Calculated properties

crystal & space group & method & formation energy [eV/atom] \\
\hline
cubic Laves phase Pt2La & - & DFT-r2SCAN & -1.2 \\
BiCrF6 & R-3 & r²SCAN+U & -2.7 \\